Calculated properties

According to r²SCAN+rVV10, a Co dopant on a Ge site (Co_Ge) in cristobalite-like GeSe₂ in I4̄2d (remark: this charge state isn't settled) has a Bader charge of the Co atom in charge state +1 of 0.53 e, a Bader charge of the Co atom in charge state 0 of 0.68 e and a Bader charge of the Co atom in charge state -1 of 0.78 e.